Rh5Y2GeB2 (P4/mbm) was studied in r²SCAN, where its plasma frequency equals 2.99 eV, its rms Fermi velocity equals 5.07 ×10⁵ m/s, its resistivity times mean free path equals 29.1 ×10⁻¹⁶ Ω m², its lowest plasma frequency equals 1.53 eV, its highest plasma frequency equals 4.70 eV and its resistivity times mean free path along best axis equals 12.2 ×10⁻¹⁶ Ω m². Within r²SCAN, GaZn2Cu (P4/mmm) is found to have a plasma frequency of 8.85 eV, a rms Fermi velocity of 12.6 ×10⁵ m/s, a resistivity times mean free path of 8.33 ×10⁻¹⁶ Ω m², a lowest plasma frequency of 6.88 eV, a highest plasma frequency of 9.68 eV and a resistivity times mean free path along best axis of 7.03 ×10⁻¹⁶ Ω m². Within r²SCAN, Zn2La (P6_3/mmc) is found to have a plasma frequency of 3.59 eV, a rms Fermi velocity of 4.74 ×10⁵ m/s, a resistivity times mean free path of 19.9 ×10⁻¹⁶ Ω m², a lowest plasma frequency of 3.03 eV, a highest plasma frequency of 3.84 eV and a resistivity times mean free path along best axis of 18.6 ×10⁻¹⁶ Ω m². Cu9Mn3Pr2As7 (P-6) was studied in r²SCAN, where its plasma frequency equals 1.13 eV, its rms Fermi velocity equals 3.08 ×10⁵ m/s, its resistivity times mean free path equals 124 ×10⁻¹⁶ Ω m², its lowest plasma frequency equals 0.88 eV, its highest plasma frequency equals 1.51 eV and its resistivity times mean free path along best axis equals 69.4 ×10⁻¹⁶ Ω m². Au8GaSi2 (C2/m) was studied in r²SCAN, where its plasma frequency equals 4.69 eV, its rms Fermi velocity equals 7.75 ×10⁵ m/s, its resistivity times mean free path equals 18.4 ×10⁻¹⁶ Ω m², its lowest plasma frequency equals 4.04 eV, its highest plasma frequency equals 5.26 eV and its resistivity times mean free path along best axis equals 14.7 ×10⁻¹⁶ Ω m². AlPdZr (P6_3/mmc) was studied in r²SCAN, where its plasma frequency equals 4.91 eV, its rms Fermi velocity equals 5.50 ×10⁵ m/s, its resistivity times mean free path equals 11.6 ×10⁻¹⁶ Ω m², its lowest plasma frequency equals 2.94 eV, its highest plasma frequency equals 7.42 eV and its resistivity times mean free path along best axis equals 5.32 ×10⁻¹⁶ Ω m². Within r2SCAN+U, Sr3Co2CmO8 (Cm) is found to have a plasma frequency of 2.42 eV, a rms Fermi velocity of 7.16 ×10⁵ m/s, a resistivity times mean free path of 62.0 ×10⁻¹⁶ Ω m², a lowest plasma frequency of 0.51 eV, a highest plasma frequency of 3.00 eV and a resistivity times mean free path along best axis of 41.0 ×10⁻¹⁶ Ω m². Within r²SCAN, Y6Si2Se3S (C2/m) is found to have a plasma frequency of 3.84 eV, a rms Fermi velocity of 6.91 ×10⁵ m/s, a resistivity times mean free path of 23.7 ×10⁻¹⁶ Ω m², a lowest plasma frequency of 3.54 eV, a highest plasma frequency of 4.05 eV and a resistivity times mean free path along best axis of 21.4 ×10⁻¹⁶ Ω m². Rh4MgSr2As3 (P-4m2) was studied in r²SCAN, where its plasma frequency equals 3.26 eV, its rms Fermi velocity equals 3.50 ×10⁵ m/s, its resistivity times mean free path equals 19.6 ×10⁻¹⁶ Ω m², its lowest plasma frequency equals 3.17 eV, its highest plasma frequency equals 3.30 eV and its resistivity times mean free path along best axis equals 19.0 ×10⁻¹⁶ Ω m². Ag2LaBa (P2_1/m) was studied in r²SCAN, where its plasma frequency equals 2.52 eV, its rms Fermi velocity equals 2.92 ×10⁵ m/s, its resistivity times mean free path equals 24.5 ×10⁻¹⁶ Ω m², its lowest plasma frequency equals 2.28 eV, its highest plasma frequency equals 2.87 eV and its resistivity times mean free path along best axis equals 19.6 ×10⁻¹⁶ Ω m². Ni4PtSn (P6/mmm) was studied in r²SCAN, where its plasma frequency equals 4.66 eV, its rms Fermi velocity equals 2.95 ×10⁵ m/s, its resistivity times mean free path equals 8.71 ×10⁻¹⁶ Ω m², its lowest plasma frequency equals 4.53 eV, its highest plasma frequency equals 4.72 eV and its resistivity times mean free path along best axis equals 8.32 ×10⁻¹⁶ Ω m². Within r²SCAN, Cu3Mg (Pm-3m) is found to have a plasma frequency of 8.78 eV, a rms Fermi velocity of 11.3 ×10⁵ m/s and a resistivity times mean free path of 7.32 ×10⁻¹⁶ Ω m². Mo2NiB2 (Immm) was studied in r²SCAN, where its plasma frequency equals 3.32 eV, its rms Fermi velocity equals 3.59 ×10⁵ m/s, its resistivity times mean free path equals 17.5 ×10⁻¹⁶ Ω m², its lowest plasma frequency equals 3.22 eV, its highest plasma frequency equals 3.49 eV and its resistivity times mean free path along best axis equals 16.0 ×10⁻¹⁶ Ω m². Al11Zr4Si (Pmmm) was studied in r²SCAN, where its plasma frequency equals 4.24 eV, its rms Fermi velocity equals 6.35 ×10⁵ m/s, its resistivity times mean free path equals 19.2 ×10⁻¹⁶ Ω m², its lowest plasma frequency equals 3.19 eV, its highest plasma frequency equals 4.73 eV and its resistivity times mean free path along best axis equals 15.8 ×10⁻¹⁶ Ω m². Ag3Au2Ga (Pmm2) was studied in r²SCAN, where its plasma frequency equals 6.55 eV, its rms Fermi velocity equals 10.6 ×10⁵ m/s, its resistivity times mean free path equals 12.8 ×10⁻¹⁶ Ω m², its lowest plasma frequency equals 5.97 eV, its highest plasma frequency equals 7.10 eV and its resistivity times mean free path along best axis equals 11.4 ×10⁻¹⁶ Ω m². Au2CuHf (Pmmn) was studied in r²SCAN, where its plasma frequency equals 4.98 eV, its rms Fermi velocity equals 6.34 ×10⁵ m/s, its resistivity times mean free path equals 13.3 ×10⁻¹⁶ Ω m², its lowest plasma frequency equals 4.27 eV, its highest plasma frequency equals 5.97 eV and its resistivity times mean free path along best axis equals 9.36 ×10⁻¹⁶ Ω m².